DFT results

formula & symmetry & case & measured & theory & remark & result \\
\hline
4H-SiC & - & aluminum–vacancy pair moving on the silicon sublattice, charge state -1, unpaired electrons: 2 & - & RPA+ on r2SCAN's orbitals & r2SCAN's gap at that k-point is only 0.46 eV in one structure, and the RPA is unsure at small gaps; The program warned of lost_moment; this method missed its lab check & barrier height for (0 0 1) in-plane migration 5.38 eV \\
Si7C & P-43m & Si migration by the vacancy mechanism, path: the easiest & - & r2SCAN on a learned potential's paths & - & migration barrier E$_m$ 0.73 eV \\
Pt & - & cobalt–vacancy pair moving on the platinum sublattice & Pt (phase not stated): activation energy of diffusion = 310.7 kJ/mol (polycrystal, for Co, 1023 to 1323 K) & DFT (r2SCAN) & In r2SCAN the guest polarises the host, so that the supercell has 24 Bohr magnetons at the lowest form, and 20 at the saddle; The program warned of saddle_point at the lowest form or on the highest hop, so an electronic state may not be the lowest & E$_{mig}$ for 3D diffusion 1.25 eV; maximum saddle-point energy of jumps in which the solute moves 0.99 eV; activation energy of diffusion 1.81 eV; vacancy formation energy 0.58 eV; binding energy between a solute atom and a vacancy (positive if favourable) 0.02 eV \\
zinc-blende BN & - & tin interstitial migration, charge state +2 & - & DFT (r2SCAN) & - & E$_{mig}$ for 3D diffusion 6.98 eV \\